AgGaSeTe (space group Cc) by r²SCAN → me* 0.09 m_e
BaRu2C2 (space group I4/mmm) by r²SCAN → crystallographic density Dx 7.356 g/cm³, avg. NN distance rNN 2.323 Å, lattice constant a 3.808 Å, lattice parameter c 11.32 Å, average Ru-site bond length (4 nearest neighbors) 2.057 Å
Ti3Ni2PdGe3 (space group Amm2) by r2SCAN-L → mean density of states in a window of roughly ±0.4 eV centred on EF 0.684 states/eV per atom, mixing energy relative to TiPdGe and TiNiGe in the P-62m structure 4.128 meV/atom
Cs2LiAlCl6 (space group Fm-3m), under 1 GPa by r²SCAN → low-frequency dielectric constant 14
Pb3CdSnS5 (space group R3m), uniaxial strain ∥ [0001]: +1% by HSE06 → volume 25 Å3/atom
AlB4N5 (space group Imm2) by PET-OMat-S+D3(BJ) (machine-learned potential) → elastic Debye temperature θD 1510 K
HgMg3S2Se2 (space group Pmm2) by PET-OMat-S (machine-learned potential) → lowest optical phonon frequency at Γ (imaginary shown as negative) 29.85 cm-1
Sc2Ni2Ge (space group Immm) by GGA-PBEsol → volume 15 Å3/atom
Mg3ZnZr4Rh4 (space group I4mm) by GGA-PBEsol → volume 17 Å3/atom
RbAgTe (space group P-6m2) by rSCAN → computed smallest direct gap 0.843 eV
CdLa3O (space group Pm-3m), +2% uniaxial strain along [110] by HSE12s (remark: doubtful) → mean density of states in a window of roughly ±0.2 eV centred on EF 0.574 states/eV per atom
MgAgAs-type LuNiSb by HISS → computed electronic band gap 0.4 eV
B2 CaO by HSE06+BSE → index of refraction n at a wavelength of 589 nm accounting for electron-hole attraction 2.208; vs experimental value: CaO (lime, Fm-3m): refractive index = 1.84 (average index)
SnSe2 (space group R-3m), under 6 GPa by rVV10 (remark: without LO-TO splitting) → highest optical phonon frequency at Γ 234 cm-1
Ti3N2 (space group R-3c) by HSE12 → computed electronic band gap 0.0 eV
Na4RaP2 (space group R-3m), -3% [1-100] uniaxial strain, lateral dimensions fixed by r2SCAN+D3(BJ)+SOC → strain energy 5.489 meV/atom, stress along the uniaxial loading direction (positive for tension) -2.387 GPa
Al3Co2 (space group P-3m1) by EAM (force field) → C44 65.67 GPa, Poisson's ratio (Voigt–Reuss–Hill average) 0.303, aggregate compressional wave velocity VP 6.846 km/s, aggregate shear-wave velocity VS 3.638 km/s, elastic Debye temperature θD 508.4 K
CuSiPS (space group R3m) by WC (remark: doubtful: the gap is so narrow that the bands may be crossed or inverted) → computed smallest direct gap 0.813 eV
Zn4STe3 (space group R3m) by PET-OMat-S (machine-learned potential) → ΔHf -0.5 eV atom⁻¹
CsAcSeTe (space group R3m), -1.6% uniaxial strain along [0001] by PET-OMat-S (machine-learned potential) (remark: without LO-TO splitting) → highest optical phonon frequency at Γ 124 cm-1
HgZrF6 (space group R-3) by PET-MAD-S 1.6 (machine-learned potential) (remark: doubtful: it relaxed to a cell whose proportions differ from the given one's by over 8%; without LO-TO splitting) → highest optical phonon frequency at Γ 596 cm-1
CuMo5 (space group Cmmm), at the lattice parameters of TiMo5 by r²SCAN → mean density of states in a window of roughly ±0.2 eV centred on EF 1.105 states/eV per atom
C40 NbSi2 (space group P6222) by rVV10 → ΔHf -0.4 eV atom⁻¹; vs experimental value: formation enthalpy = -138.1 kJ/mol (hexagonal, 298 K)
Mg2CdTi3Ru3Ir3 (space group Imm2) by GGA-PBEsol → aggregate compressional wave velocity VP 5.331 km/s, aggregate shear-wave velocity VS 2.755 km/s, elastic Debye temperature θD 375.8 K
Ta5V (space group Cmmm) by GGA-PBEsol → lowest optical phonon frequency at Γ (imaginary shown as negative) 81.29 cm-1
ZrTi2Ru3 (space group P4/mmm) by r²SCAN → volume 15 Å3/atom
NbCr3C4 (space group Pm-3m) by r²SCAN → volume 10 Å3/atom
Ca3Ga2O6 (space group I4/mmm), under 6 GPa by MACE-MPA-0 (machine-learned potential) → volume 12 Å3/atom
LaLuCo2Si2 (space group Imma), uniaxial strain ∥ [100]: +1.2% by GGA-PBEsol (remark: without LO-TO splitting) → highest optical phonon frequency at Γ 376 cm-1
Be2Sn2P3Sb (space group C2) by PET-MAD-S 1.6 (machine-learned potential) (remark: without LO-TO splitting) → highest optical phonon frequency at Γ 552 cm-1
ScAuCo4 (space group F-43m) by GGA-PBEsol → net magnetization 0.9 μB per atom
InGaAs2 (space group Cm) by r²SCAN → shortest bond length from In to its first coordination sphere 2.597 Å, longest In bond length in the first coordination shell 2.651 Å